[HSE06-D3(BJ)//r²SCAN+rVV10] low-cristobalite SiO2(101) with 4.9 F per nm², etch step (*O)2SiF2 + F(g) → (*O)SiF3 + *O• (F• breaking the Si-O back bond, from the Si side; once the site has reacted with 1 HF), periodic surface cell, 1.63 nm² in area (remark: this method missed its lab check on barriers; a barrierless path may exist; a structure isn't fully relaxed; semilocal DFT tends to lower or remove radicals' barriers): ΔE_TS (relative to the separated reactants) = 0.01 eV